First-principles data

| Crystal | Space group | Case | Functional | Remark | Result |
|---|---|---|---|---|---|
| MnO | P-62m, No. 189 | - | r2SCAN+rVV10 | doubtful | electron spin polarization in an energy window around EF 71.61 % |
| Ag3CuCo2Sn2 | R-3m | - | DFT (LDA) | doubtful | electron spin polarization in an energy window around EF -12.03 %; largest on-site spin moment 0.214 Bohr magnetons |
| Heusler AlRh2Mn | - | (110) face, t_film = 4.2 Å | HISS | doubtful | electron spin polarization in an energy window around EF -29.96 % |
| Cr6HoGe6 | P6/mmm, No. 191 | substitutional silicon on the germanium site (site 2 of 3), 5.56% Si doping | DFT-PBEsol | - | electron spin polarization in an energy window around EF -25.10 %; total spin magnetic moment of the cell 11.56 Bohr magnetons; largest on-site spin moment 3.677 Bohr magnetons |
| MoSrF6 | I4/m, No. 87 | (110) face, t_film = 8.7 Å | AM05 | - | electron spin polarization in an energy window around EF 100 %; largest on-site spin moment 1.543 Bohr magnetons |
| Ni2PdCo3 | P4/mmm, No. 123 | (110) face, t_film = 5.3 Å | hybrid DFT (HSE06) | - | electron spin polarization in an energy window around EF -7.75 % |
| Ni5Fe3Mn2 | P2/m, No. 10 | neutral manganese vacancy defect, cell size N_atoms = 30 | SOGGA11 | doubtful | electron spin polarization in an energy window around EF -1.11 %; total spin magnetic moment of the cell 31.49 Bohr magnetons; largest on-site spin moment 2.730 Bohr magnetons |
| Li6FeCl8 | Fm-3m | Br substituting for Cl (6-fold site), 12.5% Br | AM05 | - | electron spin polarization in an energy window around EF -100 %; total spin magnetic moment of the cell 4 Bohr magnetons; largest on-site spin moment 3.452 Bohr magnetons |
| AlCu2Co2 | R-3m, No. 166 | substitutional gallium on the aluminum site, on 1 of 7 sublattice sites | vdW-DF2 | - | electron spin polarization in an energy window around EF -33.67 %; largest on-site spin moment 1.012 Bohr magnetons |
| EuAgP | P63/mmc | neutral N interstitial, 24-atom cell | hybrid DFT (HSE06) | - | electron spin polarization in an energy window around EF 80.63 %; total spin magnetic moment of the cell 55.15 Bohr magnetons; largest on-site spin moment 6.929 Bohr magnetons |
| SnNiU | F-43m, No. 216 | substitutional zinc on the nickel site, on 1 of 8 sublattice sites | hybrid DFT (HSE06) | - | electron spin polarization in an energy window around EF 48.37 %; total spin magnetic moment of the cell 17.4 Bohr magnetons; largest on-site spin moment 1.937 Bohr magnetons |
| RhIrMnHf | F-43m, No. 216 | (110) face, t_film = 6.6 Å | DFT-PBEsol | doubtful | electron spin polarization in an energy window around EF 26.09 % |